Q: What does HSE03 give for the (101) tetragonal Mg₂Ba₃ surface (P4/mmm) (12.6-Å-thick slab)?
A: The density of states within about 0.2 eV of the Fermi level is 1.078 states/eV per atom.

Q: What does PET-OMat-S (machine-learned potential) give for the (111) cubic ReTl₂Cl₆ surface (Fm3̄m) (5.6-Å-thick slab) (remark: not the ground state)?
A: The surface energy is 0.0 J/m2.

Task: estimate the BEEF-vdW result for a neutral Fe monovacancy (site 4 of 6) in monoclinic Ga₉Fe₁₃ (C2/m) (iron-rich, 44 atoms/cell) (remark: doubtful: it includes the strain energy of another functional's geometry).
Answer: formation energy 1.1 eV

Q: What does PBEsol give for Zn substituting for Si in Sc5Si2Bi (Fmmm) (1 in 8)?
A: The density of states within about 0.4 eV of the Fermi level is 1.170 states/eV per atom.

Q: What does HSE06+D3(BJ) give for monoclinic CuAgS₆ (C2/m)?
A: The density of states within about 0.2 eV of the Fermi level is 0.266 states/eV per atom.

Task: estimate the mBEEF result for CaV4O8 (P1).
Answer: density of states within about 0.4 eV of the Fermi level 0.269 states/eV per atom, spin polarisation near the Fermi level 99.99 % and largest spin moment on one atom 1.903 μB

Q: What does PET-MAD-S 1.6 (machine-learned potential) give for monoclinic ordered In₀.₂Ga₀.₄Al₀.₄As (Cm) (remark: doubtful: the cell and its end members may not have kept one structure)?
A: The energy of mixing from In3Al2As5 and Ga3Al2As5 in the C2/m structure is 4.807 meV/atom.

Task: estimate the PBEsol result for a neutral Te monovacancy in a sheet of AlGeTe₃ (simulation box of 40 atoms).
Answer: electron affinity 4.2 eV

Q: What does r2SCAN+SOC give for Ta substituting for Sn in delta-SnAu (P6₃/mmc) (1 in every 16 substituted)?
A: The density of states within about 0.4 eV of the Fermi level is 0.394 states/eV per atom.

Q: What does vdW-DF2 give for In4Se3S (P2/m) (remark: doubtful: it includes the strain energy of another functional's geometry)?
A: The formation energy is -0.5 eV/atom.

Q: What does PBEsol give for the (010) monoclinic OsLi₃O₄ surface (C2/m) (4.3-Å-thick slab) (remark: not the ground state)?
A: The density of states within about 0.2 eV of the Fermi level is 0.338 states/eV per atom, the spin polarisation near the Fermi level is 81.81 % and the largest spin moment on one atom is 1.109 μB.

Q: What does HISS give for the (112̄0) rhombohedral ordered Cd₀.₅Zn₀.₅S₀.₇₅Se₀.₂₅ surface (R3m) (6.0-Å-thick slab)?
A: The theoretical smallest direct gap is 3.273 eV.

Task: estimate the LDA result for Sb substituting for Se (site 2 of 3) in monoclinic As₂Se₃ (P2₁/c) (1 in every 24 substituted) (remark: doubtful: it includes the strain energy of another functional's geometry).
Answer: substitution energy 1.1 eV

Q: What does OFR2 give for a neutral Ru monovacancy (site 2 of 2) in rhombohedral Ru₂SnPbO₆ (R3) (30-atom host supercell, chemical potentials taken from the elemental phases) (remark: doubtful: it includes the strain energy of another functional's geometry)?
A: The formation energy is -0.5 eV.

Task: estimate the optB88-vdW result for Pb substituting for In (site 2 of 4) in In4NAs3 (P21) (1 in 16) (remark: doubtful: it includes the strain energy of another functional's geometry).
Answer: substitution energy 0.3 eV

Q: What does GAM give for a 2D slab of AlInS₃?
A: The theoretical widest gap near the Fermi level is 2.556 eV and the theoretical gap between filled and empty levels is 2.556 eV.